According to OFR2, NbV3O10 (Pm) (remark: doubtful: it includes the strain energy of another functional's geometry) has a mixing enthalpy with respect to Pmmn V2O5 and Pmmn Nb2O5 of 14.12 meV per atom.